VO<sub>2</sub>F (space group P2<sub>1</sub>/c)
functional: r2SCAN
heat of formation: -2.64 eV atom⁻¹

Sn<sub>2</sub>CuPt<sub>3</sub>Hf<sub>3</sub>NaSb<sub>2</sub> (space group R3m)
functional: r2SCAN
volumetric mass density: 11.02 g/cc
E<sub>hull</sub> (compound itself excluded from the hull): -16 meV per atom
cohesive energy per atom: 5.28 eV atom⁻¹

LiNbO3-type ZnTiO3 (space group R3c)
functional: r2SCAN+U
volumetric mass density: 5.21 g/cc
E<sub>hull</sub> (compound itself excluded from the hull): 37 meV per atom
experiment: ZnTiO3 (R-3): density = 5.12 g/cm³ (298 K)

TbDyTe2 (space group R-3m)
functional: r2SCAN
volumetric mass density: 8.22 g/cc
E<sub>hull</sub> (compound itself excluded from the hull): 37 meV per atom
total DOS at the Fermi energy: 0.54 per eV per atom

La<sub>2</sub>Se<sub>3</sub>O<sub>10</sub> (space group C2/c)
functional: r2SCAN
volumetric mass density: 5.01 g/cc
E<sub>hull</sub> (compound itself excluded from the hull): -11 meV per atom
cohesive energy per atom: 4.86 eV atom⁻¹

Pt<sub>6</sub>TiHf<sub>2</sub>Mg<sub>3</sub> (space group I4/mmm)
functional: r2SCAN
magnetic moment per atom: 0.00 μB/atom

Zn<sub>5</sub>O<sub>4</sub>S (space group Pnma)
functional: r2SCAN
volumetric mass density: 6.18 g/cc
E<sub>hull</sub> (compound itself excluded from the hull): 259 meV per atom
cohesive energy per atom: 3.41 eV atom⁻¹
total DOS at the Fermi energy: 0.04 per eV per atom

dolomite-type BaTi(BO3)2 (space group R-3)
functional: an optimally tuned hybrid (PBE-based)
optimally tuned α<sub>SR</sub>: 29.7 %
Wannier function spread (tuning orbital): 1.04 Å²

Nb<sub>2</sub>Ti<sub>2</sub>PbBa<sub>2</sub>TlO<sub>12</sub> (space group P-4m2)
functional: r2SCAN, with independent particles
film k at 248 nm: 1.47
thin-film refractive index (n) at λ = 248 nm: 2.80

Pd4H3 (space group Cmmm), (100) surface
functional: PBEsol
work function: 5.18 eV

TiPt<sub>3</sub>O<sub>8</sub> (space group P-1), temperature: 300, grain: 50
functional: r2SCAN+U
lattice thermal conductivity along the most conductive direction at 300 K (BTE, r2SCAN+U): 47.23 W m-1 K-1
average κ<sub>L</sub> at 300 K without isotope scattering (r2SCAN+U, phonon BTE): 28.43 W m-1 K-1
Γ<sub>4ph</sub>/Γ<sub>total</sub> of heat-carrying phonons at 300 K (r2SCAN+U, BTE): 2.9 %
Λ<sub>50</sub> (r2SCAN+U phonon BTE, 300 K): 180.2 nm
lattice thermal conductivity along the a axis at 300 K from the Boltzmann transport equation with r2SCAN+U: 23.89 W m-1 K-1
lattice thermal conductivity along the b axis at 300 K (BTE, r2SCAN+U): 16.28 W m-1 K-1

Sc5N4F (space group I4/m)
functional: r2SCAN
transparency bandwidth above the lowest plasmon energy: 0.00 eV
photon-energy span of the hyperbolic band: 0.00 eV
C* (CIE L*C*h): 45
color coordinate L*: 51
redness (a*): 35
CIE b*: 29